Computed values

Task: estimate the r2SCAN+rVV10 result for Sn$_{4}$As$_{2}$Se in I4/mmm.
Answer: formation energy per atom 0.04 eV atom⁻¹

Task: estimate the r²SCAN result for Ti$_{2}$CuAl$_{3}$ in P6$_{3}$/mmc.
Answer: formation energy per atom -0.44 eV atom⁻¹

Q: What does r²SCAN give for Sc$_{3}$AlO in Pm$\bar{3}$m?
A: The formation energy per atom is -1.56 eV atom⁻¹.

Q: What does r2SCAN+rVV10 give for NaIn2Bi in I4/mmm?
A: The formation energy per atom is -0.16 eV atom⁻¹.

Q: What does r2SCAN+U+rVV10 give for MgCo$_{2}$Si$_{4}$O$_{10}$F$_{2}$ in P$\bar{1}$?
A: The formation energy per atom is -2.82 eV atom⁻¹.

Q: What does r2SCAN+rVV10 give for HfSi$_{2}$N$_{4}$ in R$\bar{3}$?
A: The formation energy per atom is -1.45 eV atom⁻¹.

Task: estimate the r²SCAN result for GeSi$_{2}$O$_{2}$ in P2.
Answer: formation energy per atom -1.75 eV atom⁻¹

Task: estimate the r2SCAN+rVV10 result for MnFe2Se4 in Pban.
Answer: formation energy per atom -0.50 eV atom⁻¹

Task: estimate the r²SCAN result for LiMgSc$_{5}$V$_{2}$N$_{8}$ in P2/m.
Answer: formation energy per atom -1.66 eV atom⁻¹

Task: estimate the r2SCAN+rVV10 result for Be2CON2 in P63/mmc.
Answer: formation energy per atom -1.35 eV atom⁻¹

Q: What does r²SCAN give for samarium nitride in Fm$\bar{3}$m?
A: The formation energy per atom is -1.73 eV atom⁻¹.
Experiment gives it a formation enthalpy of -330 kJ/mol, or -1.71 eV/atom (rock salt).

Task: estimate the r²SCAN result for Rb$_{8}$Ba$_{6}$Lu$_{6}$PdTe$_{7}$O$_{42}$ in R$\bar{3}$.
Answer: formation energy per atom -2.27 eV atom⁻¹

Task: estimate the r²SCAN result for La$_{2}$HfTcO$_{7}$ in C222$_{1}$.
Answer: formation energy per atom -3.06 eV atom⁻¹

Q: What does r²SCAN give for CuSi$_{2}$ in Fm$\bar{3}$m?
A: The formation energy per atom is 0.25 eV atom⁻¹.

Task: estimate the r2SCAN+rVV10 result for Bi$_{2}$CoTe$_{5}$ in C2.
Answer: formation energy per atom -0.19 eV atom⁻¹

Task: estimate the r²SCAN result for Mn$_{2}$Ni$_{2}$SiAs in Pmc2$_{1}$.
Answer: formation energy per atom -0.45 eV atom⁻¹

Task: estimate the r2SCAN+rVV10 result for Ni2HfZrS6 in P3m1.
Answer: formation energy per atom -1.21 eV atom⁻¹

Q: What does r²SCAN give for Fe$_{4}$CoPt$_{2}$Ga in P4/mmm?
A: The formation energy per atom is -0.21 eV atom⁻¹.

Task: estimate the r2SCAN+rVV10 result for ScSb$_{3}$Te$_{6}$ in P2$_{1}$/m.
Answer: formation energy per atom -0.46 eV atom⁻¹

Task: estimate the r²SCAN result for Co$_{3}$WN$_{5}$ in Cm.
Answer: formation energy per atom -0.01 eV atom⁻¹

Task: estimate the r2SCAN+rVV10 result for ZrAg$_{5}$As$_{2}$ in P2$_{1}$/m (spin-unpolarized).
Answer: formation energy per atom -0.27 eV atom⁻¹

Task: estimate the r²SCAN result for FrWCl$_{7}$ in P$\bar{1}$.
Answer: formation energy per atom -1.28 eV atom⁻¹

Q: What does r2SCAN+rVV10 give for Y$_{2}$TiO$_{3}$(O$_{2}$)$_{2}$ in P2$_{1}$2$_{1}$2$_{1}$?
A: The formation energy per atom is -2.86 eV atom⁻¹.

Task: estimate the r²SCAN result for SrMo$_{2}$SnAs$_{6}$ in P1.
Answer: formation energy per atom -0.32 eV atom⁻¹

Q: What does r²SCAN give for Tl2O3 in Ia-3?
A: The formation energy per atom is -0.78 eV atom⁻¹.
In experiments on Tl2O3 (Ia-3), the formation enthalpy is -394.6 kJ/mol (298.15 K).

Task: estimate the r2SCAN+rVV10 result for chalcopyrite BeCN$_{2}$.
Answer: formation energy per atom -0.54 eV atom⁻¹

Q: What does r2SCAN+rVV10 give for CuAl2SiTe6 in P2/m (no spin)?
A: The formation energy per atom is -0.29 eV atom⁻¹.

Task: estimate the r²SCAN result for ScTi$_{3}$Pd$_{12}$ in Im$\bar{3}$m.
Answer: formation energy per atom -0.72 eV atom⁻¹

Task: estimate the r²SCAN result for PtTi$_{2}$O$_{6}$ in P$\bar{3}$1m.
Answer: formation energy per atom -2.33 eV atom⁻¹

Q: What does r²SCAN give for SrCuZnF$_{7}$ in P2$_{1}$/c?
A: The formation energy per atom is -2.74 eV atom⁻¹.

Task: estimate the r2SCANh result for monoclinic strontium carbide.
Answer: formation energy per atom -0.14 eV atom⁻¹
In the lab, SrC2 (I4/mmm) shows a formation enthalpy of -18 kcal/mol (298 K).

Q: What does r²SCAN give for LaSc$_{3}$O$_{6}$ in P2$_{1}$2$_{1}$2$_{1}$?
A: The formation energy per atom is -3.80 eV atom⁻¹.